tetragonal CuGaCl$_4$ (space group I$\bar{4}$, no. 82); PET-MAD-S 1.6 (machine-learned potential) (remark: without LO-TO splitting); highest phonon wavenumber at q = 0 (without LO–TO splitting): 354 cm^-1
CrB-type ScSi (space group Cmcm); LDA; density of states N(E) averaged over approximately E$_F$ ± 0.2 eV: 0.550 states/eV per atom; Fermi velocity averaged over the Fermi surface: 4.080 10⁵ m/s
RuAsTe (space group P21); GLLB-SC; m$_h$* (harmonic average over directions): 0.778 mₑ
tetragonal AgTlCoCl$_4$ (space group I$\bar{4}$, no. 82), FM configuration; PBEsol; maximum spin magnetic moment on a single atom: 2.375 μ_B
Hf2PdSi2 (space group P4/mbm); SevenNet-l3i5 (machine-learned potential); atomic volume: 16.7 Å^3/atom
orthorhombic ordered GaP$_{0.2}$As$_{0.8}$ (space group Imm2, no. 44), biaxially strained by +1.5% in the (001) plane; r2SCAN; strain energy E$_s$: 3.799 meV atom⁻¹; mean biaxial stress (tension positive): 1.845 GPa
RuCo3Pt2Ni2 (space group P-4m2), at 4 GPa; r2SCAN; density of states N(E) averaged over approximately E$_F$ ± 0.2 eV: 0.713 states/eV per atom; spin polarization ratio near the Fermi energy: -38.46 %; maximum spin magnetic moment on a single atom: 2.117 μ_B
trigonal Hf$_2$PdNi$_3$Al$_2$ (space group P3m1, no. 156), uniaxial strain ∥ [11$\bar{2}$0]: -0.5%; PBEsol; atomic volume: 14.6 Å^3/atom